PBEsol gives boundary diffusion of C in hcp Ru along the (10-11)[1-210] symmetric tilt boundary (remark: the same calculation in r2SCAN missed its lab check) a carbon interstitial migration energy in the [1-210] direction of 1.11 eV and a carbon interstitial migration energy in the [10-1-2] direction of 1.99 eV.

CCSD(T)//ωB97X-D3(BJ) gives the silyl-transfer reaction IrCl3 + SiHCl3 → Ir(SiCl3)Cl2 + HCl in the gas phase (remark: not checked against measurements; strong spin-orbit coupling is left out; its basis overbinds saddles with such heavy atoms, so the barrier is probably too low) a ΔH‡(298 K) relative to separated reactants on the triplet surface of -47.5 kJ mol⁻¹.

ωB97M-V/SMD//B3LYP-D4 gives the oxidation of the Si-Si bond in the silicon cluster model SiH(SiH3)2-SiH3 by H2O2 in aqueous solution (4 further explicit waters, etchant at 1 mol/L, multistep oxidation) (remark: this method missed its lab check) a largest free energy barrier at 25 °C measured from the reactants or any preceding minimum of 134.9 kJ mol⁻¹, a log10 of the pseudo-first-order Eyring rate constant per bond in s⁻¹ at 25 °C and 1 mol/L etchant of -10.8 and a log_10 of the per-bond second-order Eyring rate constant (M⁻¹ s⁻¹) at 25 °C in the dilute limit of -10.8.

r2SCAN molecular dynamics predicts that the recoil ejection of H2O from the surface of OH-bearing amorphous Al2O3, rearranged (kick along the outward normal to the group H2O as a whole, which has 1 O-Al bond to the surface and whose O lies 1.98 Å below the highest atom, 1.11 nm² cell at 0 K, one trajectory after a recoil of 1.923 eV) (remark: may be off, as the trajectory didn't conserve energy well; a learned potential made the glass) has a height gain of the H2O after 13.3 fs of 0.55 Å, a height gain of the H2O after 31.3 fs of 1.02 Å, a height gain of the H2O after 56.8 fs of 1.51 Å, a height gain of the H2O after 86.8 fs of 2.01 Å, a height gain of the H2O after 122.8 fs of 2.51 Å and a height gain of the H2O after 161.8 fs of 3.00 Å.

r2SCAN ΔSCF predicts that the As-Be pair (As(Ga)–Be(Ga)) in GaAs (charge +1, atom: Be with 4 As at 2.27 to 2.34 Å, part of the defect) (remark: such values missed their lab check, which had only other elements; one k-point can split like atoms by about 0.3 eV; less sure, as charge may have moved towards the hole) has a Be 1s binding energy minus that of beryllium substituting for gallium in charge state -1 of 0.53 eV.

PW6B95-D3(BJ)//ωB97X-D3(BJ) gives the gas-phase insertion SiBr4 + SiHCl → SiHBrClSiBr3 a ΔH_r(T = 298 K) of -204.5 kJ mol⁻¹.

HSE06 predicts that an O-vacancy defect with NH added, near the a-HfO2/a-In2O3 heterointerface (2.0 Å into the amorphous HfO2 from interface 1) (remark: one site in one model; the passivant doesn't stay bonded at the defect; the defect moves or rebonds away from this site; a nearby site is lower; a lower state of another sort isn't counted; includes a wider rearrangement of the stack; this method missed its lab check) has an E_t − E_v (+6/+4), a-In2O3 of 1.23 eV.

r²SCAN gives diffusion of the interstitial H along the Σ7 (321)[-111] symmetric tilt grain boundary in CsCl-type RuAl (remark: not checked against measurements) a migration barrier along [-111] of 0.48 eV, a migration barrier along [1-45] of 0.64 eV, an excess migration barrier over bulk for the easiest direction of 0.28 eV and a migration barrier in the easiest direction minus the bulk's, plus the segregation energy of -0.15 eV.

DLPNO-CCSD(T)/CBS//B3LYP-D4 plus ωB97M-V/SMD solvation gives aqueous-phase Ge–Si bond scission by HF + H3O⁺ in the SiGe model cluster GeH3-SiH3 (3 further explicit waters, etchant at 1 mol/L, its parts already together, direct path with no adduct) (remark: this method missed its lab check; the change with temperature is unreliable; ωB97M-V's barriers for Ge and SiGe are far above those from measured etch rates) a log10 of the Eyring rate constant per bond (s⁻¹) at 80 °C and 1 M preassociated etchant of -18.9.

ωB97X-D3(BJ) gives the transition state of the gas-phase protolysis Pt(MeCp)(CH3)3 + PH3 → Pt(MeCp)(CH3)2(PH2) + CH4 (singlet path) a r(Pt–C) for the bond being broken of 2.20 Å, a Mayer bond order of the breaking Pt–C bond of 0.62, a r(H–P) for the bond being broken of 1.81 Å, a Mayer bond order of the breaking H–P bond of 0.40, a length of the forming Pt–P bond of 2.50 Å and a MBO of the forming Pt–P bond of 0.57.

LAK ΔSCF on r2SCAN geometries gives an O atom (of a hydroxyl; neighbours Zn at 1.98 Å (which has 4 O), Zn at 2.01 Å (4 O), Zn at 2.07 Å (4 O); H at 0.982 Å; 0.98 Å from the defect) at two interstitial H from a split H2 (charge 0; as one H on metal and a hydroxyl; the metals nearest to either H are Zn at 1.7 Å, Zn at 1.7 Å, Zn at 2.3 Å, Zn at 2.4 Å and Zn at 2.6 Å) in amorphous In-Zn oxide (In:Zn = 1:5) (remark: a learned potential made the glass) a ΔE_B(O 1s) with respect to the pristine-film O average of 2.03 eV.

r2SCAN+rVV10 predicts that the Sn_5 cluster on Mo(110) with a 1/2 ML (2×1) O overlayer in threefold hollows (lowest flat-lying form) has a shortest Sn-Sn distance in the cluster of 2.98 Å, a shortest bond length to surface O of 2.16 Å, an overall charge state of the cluster from Bader charge analysis of 1.61 e, a cluster net spin magnetic moment from Hirshfeld analysis of 0.0 μ_B and an adhesion energy from a single-point free-cluster reference at the supported geometry (positive if bound) of 9.50 eV.